DFT results

Task: estimate the r2SCAN meta-GGA result for hexagonal Y3Rh9Si2Bi3 [P-62m].
Answer: interband ε2 (3 eV) 12 and interband ε2 (5 eV) 11

Q: What does r2SCAN meta-GGA give for orthorhombic CaRhIn4 [Cmcm]?
A: The interband ε2 (0.5 eV) is 117, the interband ε2 (0.75 eV) is 51, the interband ε2 (1 eV) is 37, the interband ε2 (1.25 eV) is 30, the interband ε2 (1.5 eV) is 24 and the interband ε2 (2 eV) is 18.

Q: What does r2SCAN meta-GGA give for tetragonal CaIr2Ga2 [P4/nmm]?
A: The interband ε2 (0.5 eV) is 59, the interband ε2 (0.75 eV) is 43, the interband ε2 (1 eV) is 36, the interband ε2 (1.25 eV) is 29, the interband ε2 (1.5 eV) is 27 and the interband ε2 (2 eV) is 22.

Task: estimate the r2SCAN meta-GGA result for monoclinic Sr2ZnAl3 [Cm].
Answer: interband ε2 (0.5 eV) 23, interband ε2 (0.75 eV) 19, interband ε2 (1 eV) 20, interband ε2 (1.25 eV) 21, interband ε2 (1.5 eV) 26 and interband ε2 (2 eV) 30

Task: estimate the r2SCAN meta-GGA result for antiperovskite Sc3SnC.
Answer: interband ε2 (0.5 eV) 0.00, interband ε2 (0.75 eV) 0.05, interband ε2 (1 eV) 3.1, interband ε2 (1.25 eV) 14, interband ε2 (1.5 eV) 18 and interband ε2 (2 eV) 18

Q: What does r2SCAN meta-GGA give for CaY5Rh6 [Immm]?
A: The interband ε2 (3 eV) is 8.8 and the interband ε2 (5 eV) is 9.5.

Q: What does r2SCAN meta-GGA give for PdAu2Zn2 [R-3m]?
A: The interband ε2 (3 eV) is 8.6 and the interband ε2 (5 eV) is 5.5.

Q: What does r2SCAN meta-GGA give for Ca2Ag3Zn2 [C2/m]?
A: The interband ε2 (0.5 eV) is 88, the interband ε2 (0.75 eV) is 54, the interband ε2 (1 eV) is 38, the interband ε2 (1.25 eV) is 28, the interband ε2 (1.5 eV) is 16 and the interband ε2 (2 eV) is 9.4.

Q: What does r2SCAN meta-GGA give for orthorhombic MgAgAl [Pnma]?
A: The interband ε2 (3 eV) is 14 and the interband ε2 (5 eV) is 2.2.

Task: estimate the r2SCAN meta-GGA result for tetragonal IrCuGa4 [I4_1/amd].
Answer: interband ε2 (3 eV) 14 and interband ε2 (5 eV) 5.2

Q: What does r2SCAN meta-GGA give for TmTiGe [P4/nmm]?
A: The interband ε2 (0.5 eV) is 20, the interband ε2 (0.75 eV) is 18, the interband ε2 (1 eV) is 18, the interband ε2 (1.25 eV) is 20, the interband ε2 (1.5 eV) is 20 and the interband ε2 (2 eV) is 17.

Q: What does r2SCAN meta-GGA give for tetragonal CaRu2Ga2B [P4/mmm]?
A: The interband ε2 (0.5 eV) is 14, the interband ε2 (0.75 eV) is 23, the interband ε2 (1 eV) is 26, the interband ε2 (1.25 eV) is 16, the interband ε2 (1.5 eV) is 12 and the interband ε2 (2 eV) is 13.